First-principles data

interstitial H near the interface of Si3N4 on Si(111), 0.6 Å into the amorphous Si3N4 from interface 1, bonded to 1 N at charge +1, bonded to 1 Si at charge -1 by DFT-HSE06 (remark: one site in one model; its rebonding leaves an atom further out short of a bond; this method missed its lab check) => one third of the trace of the 29Si hyperfine tensor A, atom with the most spin, charge state 0 -317.7 MHz
Si on C's site near the interface of nitrided SiO2 on the polar faces of 4H-SiC, 5.8 Å into the 4H-SiC from interface 2, the C face, (000-1), of 4H-SiC against nitrided SiO2, at a site bonded to 4 Si by DFT-HSE06 (remark: one site in one model; this method missed its lab check) => one third of the trace of the 29Si hyperfine tensor A, atom with the most spin, charge state +1 -1.6 MHz
a Si vacancy near the interface of pseudomorphic Ge on Si(001), 2.1 Å into the Si from interface 1, at a site bonded to 4 Si by DFT-HSE06 (remark: one site in one model; the defect moves or rebonds away from this site; this method missed its lab check) => one third of the trace of the 29Si hyperfine tensor A, atom with the most spin, charge state -1 -353.9 MHz
V_O + 2H defect close to the HfO$_{2}$/Si(001) interface, 2.7 Å into the amorphous HfO2 from interface 1, the upper (001) face of Si against HfO2 by DFT-HSE06 (remark: one site in one model; this method missed its lab check) => one third of the trace of the 29Si hyperfine tensor A, atom with the most spin, charge state +1 -194.9 MHz
an N vacancy with added 2 H near the interface of Si3N4 on the polar faces of GaN, 1.4 Å into the amorphous Si3N4 from interface 2, the N face, (000-1), of GaN against Si3N4 by DFT-HSE06 (remark: one site in one model; the passivant doesn't stay bonded at the defect; this method missed its lab check) => one third of the trace of the 29Si hyperfine tensor A, atom with the most spin, charge state +2 -694.7 MHz
an O dangling bond (backed by one Si) near the interface of SiO2 on Si(111), 4.2 Å into the amorphous SiO2 from interface 1 by DFT-HSE06 (remark: one site in one model; the defect moves or rebonds away from this site; its rebonding leaves an atom further out short of a bond; this method missed its lab check) => one third of the trace of the 29Si hyperfine tensor A, atom with the most spin, charge state 0 -260.7 MHz
Si vacancy–H complex near the HfSiO$_{4}$/Si(001) interface, 3.1 Å into the Si from interface 1, the upper (001) face of Si against HfSiO4 by DFT-HSE06 (remark: one site in one model; this method missed its lab check) => one third of the trace of the 29Si hyperfine tensor A, atom with the most spin, charge state 0 -252.1 MHz
a Si vacancy near the interface of Al2O3 on Si(001), 4.6 Å into the Si from interface 2, the lower (001) face of Si against Al2O3, at a site bonded to 4 Si by DFT-HSE06 (remark: one site in one model; this method missed its lab check) => one third of the trace of the 29Si hyperfine tensor A, atom with the most spin, charge state -3 -724.8 MHz